Simulation summary

r2SCAN+rVV10 run on NaInSe2 (space group R-3m) finished: formation energy = -1.0 eV per atom
r2SCAN+rVV10 run on TiCoZnAl (space group F-43m) finished: formation energy = -0.4 eV per atom
DFT-r2SCAN run on Na4C2N4H2(CN2) (space group C2) finished: formation energy = -0.4 eV per atom
r2SCAN+rVV10 run on Mn4Se3S (space group Pm-3m) finished: formation energy = -0.9 eV per atom
r2SCAN+rVV10 run on Cs4RbAu2Cl3 (space group P2/m) finished: formation energy = -1.5 eV per atom
DFT-r2SCAN run on Ta2O3Cl4 (space group Pnma) finished: formation energy = -2.3 eV per atom
DFT-r2SCAN run on BaAg6As2 (space group P4/mmm) finished: formation energy = -0.3 eV per atom
DFT-r2SCAN run on GaAl4Sb5O20 (space group I41md) finished: formation energy = -2.2 eV per atom
r2SCAN+rVV10 run on Na16In4S7 (space group Cmmm) finished: formation energy = -1.0 eV per atom
DFT-r2SCAN run on Ti3AuO (space group Pm-3m) finished: formation energy = -1.4 eV per atom
rev-vdW-DF2 run on monoclinic sodium antimony disulfide (space group C2/c) finished: formation energy = -0.7 eV per atom
r2SCAN+D4 run on Hf2NbHS6 (space group R3m) finished: formation energy = -1.4 eV per atom
DFT-r2SCAN run on Ga3Si5P2 (space group R-3m), no spin finished: formation energy = -0.2 eV per atom
r2SCAN+rVV10 run on CaRhIr (space group Imma) finished: formation energy = -0.5 eV per atom
r2SCAN+rVV10 run on InAlS2 (space group I4/mcm) finished: formation energy = -0.9 eV per atom
DFT-HSE06 run on low-pressure magnesium boron nitride finished: formation energy = -0.9 eV per atom